Computed values

With DFT (LDA), we obtain for NbWTi₂O₈ (space group Pm, No. 6) (remark: doubtful: it includes the strain energy of another functional's geometry) a formation energy of -3.0 eV/atom.
Calculations on ScAl3O6 (space group Cm) with DFT (r2SCAN) yield a formation energy of -3.4 eV/atom.
Calculations on Cs3Sr2PbCl9 (space group P-3m1) with r2SCAN+D3(BJ) (remark: doubtful: it includes the strain energy of another functional's geometry) yield a formation energy of -2.4 eV/atom.
In the lab, Ga2Se3 (phase not stated) shows a formation enthalpy of -406 kJ/mol (298 K, emf cell). With DFT-PBE, we obtain for β-Ga₂Se₃ (remark: doubtful: it includes the strain energy of another functional's geometry) a formation energy of -0.6 eV/atom.
With DFT-PBEsol, we obtain for SnWO5 (space group Pm) a formation energy of -1.8 eV/atom.
Calculations on a nanosheet of In₂TeSe (space group C2/m, No. 12) (1 layer) with PET-OMAD-S+D3(BJ) (machine-learned potential) yield a formation energy of -0.1 eV/atom.
Experimentally, TiSi (Pnma) has a formation enthalpy of -39.2 kcal/mol (298 K). With DFT (LDA), we obtain for TiSi (space group Cmmm) (remark: doubtful: it includes the strain energy of another functional's geometry) a formation energy of -0.6 eV/atom.
With rSCAN, we obtain for MgCd2In2SiO8 (space group Cm) (remark: doubtful: it includes the strain energy of another functional's geometry) a formation energy of -2.0 eV/atom.
Calculations on VTaSe₄ (space group Cmmm, No. 65) with DFT-PBE yield a formation energy of -0.6 eV/atom.
With SevenNet-l3i5 (machine-learned potential), we obtain for Re₃MoS₃Se₂Te₃ (space group Cm, No. 8) (remark: doubtful: it includes the strain energy of another functional's geometry) a formation energy of -0.3 eV/atom.
With DFT (r2SCAN), we obtain for W2MoSi6 (space group C2/m) a formation energy of -0.4 eV/atom.
With DFT (r2SCAN), we obtain for a nanosheet of In₃GaS₄ a formation energy of -0.7 eV/atom.
Calculations on InGa₂AlO₆ (space group R3, No. 146) with DFT (LDA) yield a formation energy of -2.4 eV/atom.
Calculations on gamma-TaNO with DFT-PBEsol yield a formation energy of -2.0 eV/atom.
In experiments on SrSO3 (phase not stated), the formation enthalpy is -1177 kJ/mol (298 K). Calculations on SrSO₃ (space group P2₁/m, No. 11) with DFT-PBEsol yield a formation energy of -2.3 eV/atom.
Calculations on K₂Li₂HfTiN₄ (space group I-42m, No. 121) with PET-OMat-S (machine-learned potential) yield a formation energy of -0.9 eV/atom.